{"formula": "titanium(II) oxide (TiO)", "sg": "P-62m", "case": "temperature: 300", "xc": "Boltzmann equation in PET-OMat, on a structure that the potential relaxed and DFT didn't", "mode-averaged relative phonon linewidth ⟨Γ/ω⟩ (MLFF + BTE, 300 K) [%]": 0.36, "MLIP-BTE fraction of phonon thermal conductivity arising from intermode tunneling at 300 K [%]": 0.48, "MLIP-BTE ratio of four-phonon to total scattering for heat-conducting modes at T = 300 K [%]": 3.4, "Λ at κ_cum/κL = 0.5 (MLP-based phonon BTE, 300 K) [nm]": 82.5}